First-principles data

When an In atom (bonded to 5 O; 2.44 Å from the defect) at an O vacancy holding one H (charge +1; as H on metal; the missing O was bonded to 2 In and 1 Ga; nearest metals Ga at 1.8 Å, In at 2.3 Å, In at 2.4 Å, Ga at 3.3 Å and In at 3.4 Å) in amorphous InGaZnO4 of low density (5.24 g/cm³) is calculated with r2SCAN (remark: not checked against measurements; a learned potential made the glass; without the cell's charged background, about 0.2 eV higher per unit of positive charge; with the core hole its sign may differ), the initial-state In 1s core-level binding energy shift relative to the In average in the defect-free film is 0.50 eV and the initial-state In 1s core-level shift (CLS) from the same atom's binding energy in the pristine structure is 0.59 eV.
We ran r2SCAN on an In atom (bonded to 5 O; 3.37 Å from the defect) at an O vacancy (charge +2; the missing O was bonded to 3 In; nearest metals In at 2.1 Å, In at 2.5 Å, In at 3.3 Å, In at 3.4 Å and In at 3.5 Å) in In₂O₃ (amorphous) (remark: not checked against measurements; a learned potential made the glass; includes a lasting rearrangement of the glass; without the cell's charged background, about 0.2 eV higher per unit of positive charge; with the core hole its sign may differ) and found that its initial-state In 1s core-level binding energy shift relative to the In average in the defect-free film is 0.09 eV and its initial-state In 1s core-level shift (CLS) from the same atom's binding energy in the pristine structure is -0.01 eV.
We ran r2SCAN on an In atom (neighbours O at 2.05, 2.14 and 2.15 Å; H at 1.80 and 2.18 Å; nearest metal Zn at 3.25 Å; 1.8 Å from the defect) at an O vacancy holding two H (charge 0; as two H on metals; the missing O was bonded to 2 In and 1 Ga; nearest metals In at 1.8 Å, Ga at 2.1 Å, In at 2.4 Å, Ga at 3.1 Å and Zn at 3.4 Å) in amorphous multicomponent oxide with In, Ga and Zn cations in a mole ratio of 3:1:2 (remark: not checked against measurements; a learned potential made the glass; includes a lasting rearrangement of the glass; with the core hole its sign may differ) and found that its initial-state In 1s core-level binding energy shift relative to the In average in the defect-free film is 0.36 eV and its initial-state In 1s core-level shift (CLS) from the same atom's binding energy in the pristine structure is 0.22 eV.